Calculated properties

formula & space group & system & theory & minimum static SCPH frequency in the supercell at 300 K with a machine-learning interatomic potential [1/cm] & static frequency of the softest cell-doubling mode at 300 K (SCPH, machine-learned potential) [1/cm] & anharmonicity measure σ^A at 300 K (SCPH, MLIP) & lowest temperature of dynamical stability from SCPH with an MLIP [K] \\
\hline
AcCu₂BaO₅ & P4/mmm, tetragonal & temperature: 300 & PET-OMat, anharmonic (SCPH), on a structure that the potential relaxed and DFT didn't & -21 & -21 & 0.28 & 400 \\